{"formula": "orthorhombic La-Au-Zn-Cd compound La2Au4ZnCd3", "sg": "C222", "xc": "GGA-PBEsol", "formation energy per atom [eV/atom]": -0.53}
{"formula": "tetragonal Au2ZnSiS4", "sg": "I-4", "xc": "HSE06", "calculated smallest direct gap [eV]": 1.752}
{"formula": "ScInS3", "sg": "R3c", "case": "on the lattice of ScBiS3", "xc": "GGA-PBEsol", "lowest q = 0 optical phonon frequency ν_opt (minus sign if imaginary) [cm⁻¹]": 70.29, "mean clamped-ion dielectric constant": 9.209, "directionally averaged long-wavelength refractive index": 3.035}
{"formula": "hexagonal Ti3Ir2Ge3 (titanium iridium germanide)", "sg": "P-62m", "xc": "HSE06", "DOS near EF (about ±0.2 eV) [states/eV per atom]": 0.566}
{"formula": "cubic Ba-Au compound BaAu5", "sg": "F-43m", "xc": "HSE06", "calculated band-gap energy [eV]": 0.00, "experimental value": "BaAu5 (P6/mmm): band gap = 0 eV (a metal, no gap)"}
{"formula": "tetragonal La-Ag-Au-Al compound La8AgAuAl2", "sg": "I4/mmm", "case": "+4.5% shear deformation between [100] and [001]", "xc": "r²SCAN", "lowest q = 0 optical phonon frequency ν_opt (minus sign if imaginary) [cm⁻¹]": 32.92}
{"formula": "trigonal Zn2SeCl2", "sg": "P-3m1", "xc": "rVV10", "conduction-band effective mass [mₑ]": 0.26}
{"formula": "cubic MgSc2O4 (magnesium scandium oxide)", "sg": "Fd-3m", "xc": "GGA-PBEsol", "formation energy per atom [eV/atom]": -3.35}